Simulation summary

Formula & Space group & Case & Method & Result \\
\hline
SrBiBS4 & C2/m & +2.4% biaxial strain in the (100) plane & HSE06 hybrid DFT & calculated band gap E_g 2.67 eV \\
Cu2InSb2 & No. 164 & - & r2SCAN meta-GGA & calculated band gap E_g 0.00 eV \\
YAlN2 & No. 156 & - & HSE06@PBE & calculated band gap E_g 2.84 eV \\
ZrNiZnAl & No. 187 & - & DFT (PBEsol) & intrinsic resistivity at 300 K 36.7 uOhm cm \\
CsNa2CuO2 & No. 139 & - & r2SCAN meta-GGA & lowest zone-center optical phonon frequency (negative if imaginary) 41.54 1/cm; mean clamped-ion dielectric constant 3.647; directionally averaged long-wavelength refractive index 1.910; birefringence (n_e − n_o) -0.016 \\
Ga4Al2P3As3 & P-4m2 & - & DFT (PBEsol) & lowest zone-center optical phonon frequency (negative if imaginary) 56.88 1/cm \\
Li2TlI3 & No. 115 & - & PET-MAD-S 1.6 (machine-learned potential) & polycrystalline shear modulus in the Voigt-Reuss-Hill approximation 6.21 GPa; VRH-averaged elastic modulus E 16.52 GPa; C11 28.36 GPa; C12 7.88 GPa; C13 11.71 GPa; C33 26.31 GPa \\
Be5Hf & No. 191 & - & rMS-RPBEl & mean atomic volume 10.3 Å³/atom \\